With PET-OMat-S (machine-learned potential), we obtain for a sheet of AgBiCl4 (+1% uniaxial strain along a shortest lattice vector) an energy difference ΔE with respect to the unstrained lattice of 0.381 meV atom⁻¹ and a uniaxial stress (tension positive) of 0.239 N/m.
With SevenNet-l3i5 (machine-learned potential), we obtain for distrontium silicide (space group Fm-3m) (on the lattice of Ca2Si) a longitudinal sound velocity v_l (polycrystalline) of 4.475 km/s, a shear sound speed (polycrystalline) of 1.557 km/s and a Θ_D (elastic) of 168.3 K.
With GGA-PBEsol, we obtain for Y2ScInN4 (space group R3m) a hole conductivity effective mass (directional harmonic mean) of 0.421 m_e.
With revTPSS, we obtain for BaLaMn2O6 (space group P4/mmm) (spins ferromagnetic) an average DOS within approximately ±0.2 eV of the Fermi level of 0.109 states/eV per atom, a spin polarization near the Fermi level of 100 % and a largest local spin magnetic moment μ_spin of 3.212 μ_B.
Calculations on Sr2LaCr3O8 (space group P4/mmm) with PBE+U yield an average volume per atom of 13.2 Å3/atom.
Calculations on VGe2Sb (space group R3m) with rev-vdW-DF2 yield a ΔE_f of 0.20 eV per atom.
With PBE0, we obtain for LaScB2O6 (space group R-3) a calculated energy gap of 7.50 eV.
Calculations on Ni3Ag2CuSn2 (space group Pmm2) with MACE-MPA-0 (machine-learned potential) (remark: doubtful: it relaxed to a cell whose proportions differ from the given one's by over 8%) yield a lowest zone-center optical phonon frequency (negative if imaginary) of 67.13 cm-1.
Calculations on Al3InAs4 (space group P-43m) (+1% uniaxial strain along [110], other dimensions held) with GGA-PBE (remark: doubtful) yield a static dielectric constant ε_0 of 13.3.
With GGA-PBEsol, we obtain for Ga6AlAs7 (space group R3m) (+3% uniaxial strain along [1-100]) an average volume per atom of 23.1 Å3/atom.
Calculations on Pd2CuIn (space group P-6m2) with GGA-PBEsol yield a ρ of 9.309 g/cc, an avg. NN distance r_NN of 2.572 Å, a unit-cell parameter a of 3.755 Å, a c of 5.715 Å and an average distance from the In site to its 6 nearest neighbors of 2.650 Å.
With GGA-PBEsol, we obtain for Pb2SnSSe2 (space group Immm) (+1.5% uniaxial strain along [100]) an energy difference ΔE with respect to the unstrained lattice of 1.083 meV atom⁻¹ and a stress along the uniaxial loading direction (positive for tension) of 0.852 GPa.